formula; space group; system; functional; remark; result
GaBi3S6; Cmc21; Fe-on-Ga substitution; HSE06; -; "transition level above valence band (+3/+2) 0.00 eV; transition level below conduction band (+3/+2) 2.14 eV; transition level above valence band (+2/+1) 0.02 eV; transition level below conduction band (+2/+1) 2.12 eV; transition level above valence band (+1/0) 0.04 eV; transition level below conduction band (+1/0) 2.10 eV"
MoTeO6; R-3; Nb-on-Mo substitution; HSE06; -; "transition level above valence band (+3/-1) 1.07 eV; transition level below conduction band (+3/-1) 1.80 eV"
ordered Mg0.75Zn0.25Te; P-43m; Te-on-Zn antisite defect; HSE06; further charges may be stable; "transition level above valence band (+2/+1) 0.37 eV; transition level below conduction band (+2/+1) 2.45 eV; transition level above valence band (+1/0) 0.70 eV; transition level below conduction band (+1/0) 2.12 eV; transition level above valence band (0/-2) 1.90 eV; transition level below conduction band (0/-2) 0.92 eV"
Ti4Ba2O9F2; C2/m; O-on-F antisite defect; r2SCAN with HSE06 band edges; further charges may be stable; "transition level above valence band (0/-1) 1.26 eV; transition level below conduction band (0/-1) 2.85 eV"
In2AuAgO4; P-6m2; Ba-on-Au substitution; HSE06; -; "transition level above valence band (+1/0) 0.66 eV; transition level below conduction band (+1/0) 0.07 eV"
scheelite-type MoCaO4; -; Nb-on-Mo substitution; r2SCAN with HSE06 band edges; further charges may be stable; "transition level above valence band (0/-1) 1.45 eV; transition level below conduction band (0/-1) 3.43 eV"
Bi2Se3; C2/m; Bi-on-Se antisite defect, 4i site at (0.43, 0, 0.14); HSE06; -; "transition level above valence band (+1/0) 0.84 eV; transition level below conduction band (+1/0) 0.00 eV"
Bi12TiO20; I23; O vacancy, site 8c at 0.4 0.4 0.4; r2SCAN with HSE06 band edges; further charges may be stable; "transition level above valence band (+2/0) 3.15 eV; transition level below conduction band (+2/0) 0.38 eV"